Simulation summary

With r2SCAN+rVV10, we obtain for γ-InSe (R3m) doped with Sn on 3.12% of the In sites (5.3×10²⁰ cm⁻³) (bulk layered crystal, periodic array of neutral dopants, site beside 3 Se and 1 In (in its layer's upper half, along z), at the undoped r2SCAN+rVV10 lattice, site symmetry m) (remark: not checked against measurements; another form is close in energy, and other methods may prefer it) a mean linear lattice strain if the cell were freed of 0.094 %, a lattice strain along c if the cell were freed of 0.210 %, a lattice strain perpendicular to c if the cell were freed of 0.036 %, a linear lattice strain per dopant density of 1.77 Å³ and a computed change in the band gap from the dopants' lattice strain alone of 0.006 eV.
Calculations on yttrium-doped InAs (F-43m) with a dopant concentration of 5.6×10²⁰ atoms/cm³ (3.12% of the indium replaced) (ordered array of charge-neutral dopants, undoped lattice constants from r2SCAN+rVV10) with r2SCAN (remark: not checked against measurements) yield a mean linear lattice strain if the cell were freed of 0.202 %, a linear lattice strain per dopant density of 3.63 Å³ and a computed change in the band gap from the dopants' lattice strain alone of -0.033 eV.
Calculations on ZnO (space group P63mc) with 1.39% Lu occupancy of the Zn sites (5.9×10²⁰ Lu atoms per cm³) (neutral dopants arranged periodically, cell fixed to the undoped r2SCAN cell) with r2SCAN (remark: not checked against measurements) yield a mean linear lattice strain if the cell were freed of 0.204 %, a lattice strain along c if the cell were freed of 0.099 %, a lattice strain perpendicular to c if the cell were freed of 0.257 %, a linear lattice strain per dopant density of 3.47 Å³ and a computed change in the band gap from the dopants' lattice strain alone of -0.007 eV.
Calculations on diamond-structure Ge (Fd-3m) in which S replaces 1.56% of the atoms (N_S = 6.8×10²⁰ cm⁻³) (neutral dopants arranged periodically, cell fixed to the undoped r2SCAN cell) with r2SCAN yield a mean linear lattice strain if the cell were freed of 0.163 % and a linear lattice strain per dopant density of 2.38 Å³.
Calculations on heavily doped β-Ga2O3 (C2/m) in which La occupies 1.67% of the Ga positions (N_La = 6.3×10²⁰ cm⁻³) (ordered neutral dopant array, site with 6 oxygen neighbours, undoped r2SCAN cell) with r2SCAN (remark: not checked against measurements) yield a mean linear lattice strain if the cell were freed of 0.398 %, a lattice strain along a if the cell were freed of 0.448 %, a lattice strain along b if the cell were freed of 0.527 %, a lattice strain normal to a and b if the cell were freed of 0.221 %, a linear lattice strain per dopant density of 6.28 Å³ and a computed change in the band gap from the dopants' lattice strain alone of -0.094 eV.
With r2SCAN+rVV10, we obtain for S-site-doped 2H-MoS2 (P63/mmc) with an atomic ratio Cl/(S + Cl) of 1% (3.7×10²⁰ cm⁻³) (bulk layered crystal, periodic array of neutral dopants, at the undoped r2SCAN+rVV10 lattice, site symmetry m) (remark: not checked against measurements; another form is close in energy, and other methods may prefer it) a mean linear lattice strain if the cell were freed of 0.038 %, a lattice strain along c if the cell were freed of 0.042 %, a lattice strain perpendicular to c if the cell were freed of 0.035 %, a linear lattice strain per dopant density of 1.02 Å³ and a computed change in the band gap from the dopants' lattice strain alone of 0.002 eV.
Calculations on CdSe:I (wurtzite, P6₃mc) with I replacing 2.78% of the Se atoms (4.9×10²⁰ cm⁻³) (ordered array of charge-neutral dopants, undoped lattice constants from r2SCAN+rVV10) with r2SCAN (remark: not checked against measurements) yield a mean linear lattice strain if the cell were freed of 0.420 %, a lattice strain along c if the cell were freed of 0.534 %, a lattice strain perpendicular to c if the cell were freed of 0.362 %, a linear lattice strain per dopant density of 8.58 Å³ and a computed change in the band gap from the dopants' lattice strain alone of -0.033 eV.